{"formula": "Mg3Sc2N4", "sg": "C2/c, No. 15", "case": "at the lattice parameters of Mg3Al2N4", "xc": "GGA-PBE", "directionally averaged hole effective mass (harmonic mean) [m_0]": 0.787}